Calculated properties

Formula	Symmetry	System	Theory	Remark	Result	experiment
tetragonal CaTiNb$_{2}$O$_{8}$	I$\bar{4}$m2	-	r2SCAN	-	electron effective mass m* 1.21 m0	-
C4H7BrINTe2	Cc	-	r2SCAN	-	theoretical electronic band gap 1.90 eV	-
Rh2CoAgAl4	R-3m	-	PBEsol	-	volume per atom 13.4 Å^3/atom	-
rhombohedral Bi$_{2}$SbGaS$_{6}$	R3m	-	r2SCAN+D3(BJ)	doubtful	electron effective mass m* 0.33 m0	-
TaSiGe	P3112	-	SCAN	doubtful: the average over energy may be far from the value at the Fermi level itself, and can even change the other way	mean density of states in a window of roughly ±0.2 eV centred on E$_{F}$ 0.338 states/eV per atom	-
Cs2TiClBr5	I4mm	-	PBEsol	-	electron effective mass m* 1.82 m0	-
rhombohedral LaAlB$_{2}$O$_{6}$	R$\bar{3}$	-	MACE-MPA-0 (machine-learned potential)	-	minimum optical phonon frequency ω$_{min}$ at the Γ point (imaginary modes negative) 84.77 cm^-1	-
MgO	Pm-3m	at 12 GPa	optB88-vdW	-	theoretical lowest direct bandgap 3.800 eV	MgO (Fm-3m) at ambient pressure: band gap 8.0 eV (probably optical gap)
trigonal Hg$_{2}$BeSeTe$_{2}$	P3m1	-	PBEsol	doubtful: the cell is unstable against strain in DFT	second-order elastic constant C$_{44}$ 15.01 GPa; Voigt-Reuss-Hill Poisson ratio ν$_{VRH}$ 0.404; longitudinal sound velocity v$_{l}$ (polycrystalline) 2.864 km s⁻¹; aggregate shear-wave velocity V$_{S}$ 1.150 km s⁻¹; θ$_{D}$ from the mean sound velocity 126.8 K	-
hexagonal SiO$_{2}$ (silicon(IV) oxide)	P6$_{3}$22	ε = -2.4% along [0001], all other strain components zero	r2SCAN+D4	-	hole conductivity effective mass (directional harmonic mean) 1.652 m0; strain energy per atom 7.619 meV atom⁻¹; uniaxial stress σ (positive in tension) -6.087 GPa	-
tetragonal GeSi$_{3}$	P$\bar{4}$m2	-	HSE06@PBE	-	theoretical lowest direct bandgap 1.191 eV	-
trigonal BeCd$_{5}$Te$_{6}$	P3m1	-	TASK	-	theoretical lowest direct bandgap 2.094 eV	-
BeZn2Se2Te	P3m1	+0.75% biaxial strain in the (10-10) plane	r2SCAN	-	electron effective mass m* 0.15 m0	-
monoclinic SiF$_{4}$ (silicon(IV) fluoride)	C2/c	fixed GeF$_{4}$ cell	r2SCAN+D3(BJ)	-	mean distance to the closest neighbouring atom 1.561 Å; average of the 4 shortest interatomic distances from the Si site 1.561 Å	-
orthorhombic Pt$_{3}$Cu$_{5}$	Cmmm	-	PBEsol	-	mean density of states in a window of roughly ±0.2 eV centred on E$_{F}$ 0.587 states/eV per atom; G$_{Hill}$ 65.41 GPa; VRH-averaged elastic modulus E 178.0 GPa; Voigt-Reuss-Hill Poisson ratio ν$_{VRH}$ 0.361; longitudinal sound velocity v$_{l}$ (polycrystalline) 4.533 km s⁻¹; aggregate shear-wave velocity V$_{S}$ 2.116 km s⁻¹	-
monoclinic MgZn$_{2}$	C2/c	+0.5% isotropic strain within the (001) plane	r2SCAN	-	a 8.517 Å; b lattice parameter 4.767 Å; c-axis length 5.758 Å; density 5.247 g/cm^3; mean distance to the closest neighbouring atom 2.723 Å; minimum distance from Zn to its nearest neighbors 2.689 Å	unstrained MgZn2 (η', distorted Ni2In (B8_2) type, P21/m): density 4.34 g/cm³ (density from lattice constants, precipitate in Al-Zn-Mg alloy, electron diffraction)
CsHP2MoO9	P21/c	-	PBEsol	-	theoretical lowest direct bandgap 3.188 eV	-
orthorhombic TaRu$_{6}$Al$_{5}$	Cmmm	-	MACE-MPA-0 (machine-learned potential)	without LO-TO splitting	top zone-centre optical mode 333 cm^-1	-
cubic CdHfPd$_{2}$	Fm$\bar{3}$m	-	SevenNet-0 (machine-learned potential)	-	formation energy from the elements -0.60 eV atom⁻¹	-
hexagonal InGaS$_{3}$	P6$_{1}$	(0001) plane strained biaxially by +2%, remaining dimensions unchanged	PBEsol	-	electron effective mass m* 0.22 m0	-
TaNbCo4	P-3m1	P-3m1 order with 38% unlike pairs	r2SCAN	-	formation energy from the elements -0.10 eV atom⁻¹	-
triclinic C$_{12}$H$_{4}$N$_{2}$Se$_{2}$	P$\bar{1}$	-	rVV10	-	formation energy from the elements 0.22 eV atom⁻¹	-
tetragonal Pt$_{4}$Co$_{4}$Ga	I4/mmm	-	HSE06	-	magnetic moment 1.09 Bohr magnetons per atom	-
hexagonal SrPdAs	P$\bar{6}$m2	fixed BaPdAs cell	LDA	-	theoretical electronic band gap 0.00 eV	-
hexagonal Sb$_{3}$S$_{3}$O	P6$_{3}$/m	-	r2SCAN	-	density 4.644 g/cm^3; mean distance to the closest neighbouring atom 2.301 Å; a 8.271 Å; c-axis length 5.763 Å; average of the 6 shortest interatomic distances from the S site 2.908 Å	-
wurtzite gallium monoarsenide	-	-	PBEsol	-	hole conductivity effective mass (directional harmonic mean) 0.080 m0	GaAs (F-43m): hole mass 0.47 m_e
monoclinic Ti$_{2}$InTe$_{4}$	P2/m	fixed Zr$_{2}$InTe$_{4}$ cell	optB88-vdW	-	theoretical electronic band gap 0.00 eV	-
orthorhombic BaPdPt$_{2}$O$_{6}$	Cmmm	fixed SrPdPt$_{2}$O$_{6}$ cell	PBEsol	-	mean density of states in a window of roughly ±0.2 eV centred on E$_{F}$ 0.241 states/eV per atom; G$_{Hill}$ 40.76 GPa; VRH-averaged elastic modulus E 115.5 GPa; aggregate shear-wave velocity V$_{S}$ 2.025 km s⁻¹; θ$_{D}$ from the mean sound velocity 297.2 K	-
hexagonal Sc$_{3}$YN$_{2}$	P6$_{3}$/mmc	at p = 4 GPa	r2SCAN	-	mean density of states in a window of roughly ±0.4 eV centred on E$_{F}$ 0.696 states/eV per atom	-
CuMnO2	P-1	-	vdW-DF2	-	magnetic moment 0.00 Bohr magnetons per atom	-
Ti4AgAl5	P4/mmm	+2.4% uniaxial strain along [001]	HSE06	-	mean density of states in a window of roughly ±0.2 eV centred on E$_{F}$ 0.391 states/eV per atom	-
orthorhombic Mo$_{5}$Pd	Cmmm	fixed Nb$_{5}$Pd cell	rVV10	-	mean density of states in a window of roughly ±0.2 eV centred on E$_{F}$ 1.066 states/eV per atom	-